Simulation summary

Within PBEsol ΔSCF on r2SCAN+rVV10 geometries, a surface N atom (bonded to 2 Si, and to Hf of the adsorbate; accepting an H bond from N; 1.5 Å below the adsorbate-free surface's top heavy atom) beside reacted HfBr4 (split into Br3Hf (on N) and Br (on Si)) on amorphous Si3N4 with NH2 and NH surface densities of 4.3 and 4.3 nm⁻², respectively (surface coverage 0.86 nm⁻²) (remark: its lab check passed, but had no case like this; one small patch, and a learned potential made the glass; the surface is metastable, as it has a lower form; other products may be lower) is found to have a N 1s core-level binding energy (CLBE, from the surface's pre-adsorption vacuum level, aligned to one measured peak) of 401.00 eV and a nitrogen 1s core-electron binding energy shift (ΔCEBE) from the same level in the substrate of -0.17 eV.
An N atom (in C12H34N4Zr; bonded to H, 2 C and Zr) of reacted Zr(NEtMe)4 (turned into C12H34N4Zr (with H2 from the slab, on O)) on (101) surface of α-cristobalite SiO2 with a single-silanol density of 4.9 nm⁻² (surface coverage 0.61 nm⁻²) was studied in HSE06 ΔSCF on r2SCAN+rVV10 geometries (remark: its lab check passed, but had no case like this; other products may be lower), where its N 1s core-level binding energy (CLBE, from the surface's pre-adsorption vacuum level, aligned to one measured peak) equals 405.79 eV.